Calculated properties

Crystal  Symmetry  Functional  Remark  ΔH_mix relative to Cs2SnBr4I2 (I4/mmm) and Cs2SnCl4I2 (I4/mmm) [meV per atom]
Cs2SnBr2Cl2I2  Fmmm  SCAN+rVV10  doubtful: it includes the strain energy of another functional's geometry  3.446